Simulation summary

- clean Ru(0001), tris(dimethylamino)silane adsorbed on a full inhibitor layer of butanethiol (bound by BuSH → C4H9S* + ½ H2; 5.7 per nm²), 1.57 nm² surface unit cell: r2SCAN+rVV10 closest Si···H contact, Si of the molecule to H of an inhibitor 3.08 angstrom, z(Si, precursor) − z(top heavy atom, undisturbed layer) 3.4 angstrom, net Bader charge of the adsorbed molecule 0.01 e